Computed values

Sc<sub>4</sub>In<sub>3</sub>N<sub>7</sub> (I4/mmm), 6 GPa
functional: GGA-PBEsol
average electron effective mass: 0.27 m_0

RbMg<sub>4</sub>P<sub>3</sub> (R-3m)
functional: r²SCAN
reciprocal of the direction-averaged inverse hole effective mass: 0.470 m_0

YPd<sub>2</sub>Sn<sub>2</sub> (I4/mmm)
functional: HSE
remark: doubtful: it includes the strain energy of another functional's geometry
formation energy: -0.82 eV per atom

AgCdGaTe<sub>3</sub> (Cc)
functional: GGA-PBEsol
remark: doubtful: it relaxed to a cell whose proportions differ from the given one's by over 8%
ΔE relative to the Cm ordered structure (71% unlike pairs): -0.763 meV atom⁻¹

Y<sub>2</sub>IrCu<sub>3</sub> (R-3m)
functional: HSE
density of states within about 0.2 eV of the Fermi energy: 0.457 states/eV per atom

ordered Ga<sub>0.5</sub>Al<sub>0.5</sub>P<sub>0.5</sub>Sb<sub>0.5</sub> (P-4m2)
functional: PET-OMAD-S (machine-learned potential)
bulk elastic modulus: 63 GPa

ordered Sr<sub>2</sub>Cu<sub>3</sub>Al<sub>0.5</sub>Ga<sub>0.5</sub> (Fmm2)
functional: DFT-LDA
density of states within about 0.4 eV of the Fermi energy: 0.559 states/eV per atom

Pt<sub>2</sub>CoAl<sub>3</sub> (P4/mmm)
functional: WC
volume per atom: 13.4 Å³/atom

NaBiS2 (Cm)
functional: PET-OMAD-S (machine-learned potential)
volume per atom: 23.6 Å³/atom

AgGaSO (P1), P1 ordered phase, 55% dissimilar pairs
functional: GW (G₀W₀@r2SCAN)
remark: doubtful: a label or description may not fit the structure that was computed
median of the energy distribution of optical transitions: 7.424 eV

trirutile Ta<sub>2</sub>VO<sub>6</sub>
functional: r²SCAN
remark: not the ground state
computed energy gap: 0.32 eV

RuIrAg3Al5 (Cm)
functional: r2SCAN+SOC
density of states within about 0.2 eV of the Fermi energy: 0.301 states/eV per atom

molybdenum diphosphide (Cmc2<sub>1</sub>), (001) plane strained biaxially by +0.8%
functional: GGA-PBEsol
volume per atom: 14.5 Å³/atom

Mg<sub>6</sub>TiO<sub>8</sub> (Fm-3m), uniaxial strain ∥ [001]: +2%
functional: GGA-PBEsol
remark: without LO-TO splitting
highest optical phonon frequency at Γ: 647 1/cm

ordered Zr<sub>1.5</sub>Ti<sub>0.5</sub>NbGe<sub>2</sub> (Amm2), +4.5% shear, axes [001] and [010]
functional: HSE
computed energy gap: 0.00 eV

TaW6Nb (P4/mmm)
functional: rev-vdW-DF2
computed energy gap: 0.00 eV